We ran r2SCAN+rVV10 on zinc-blende ZnTe(111)B covered by hexagonal CdSe(0001)A and found that its work of separation W_sep is 1.13 J/m2, its minimum atom–atom distance between film and substrate is 2.49 Å and its dipole-induced potential shift at the interface is -0.73 eV.
When 1T'-MoTe2(001) covered by cubic NbC(100) is calculated with r2SCAN+rVV10, the work of separation W_sep is 0.86 J/m2, the minimum atom–atom distance between film and substrate is 2.90 Å and the contact potential is -1.09 eV.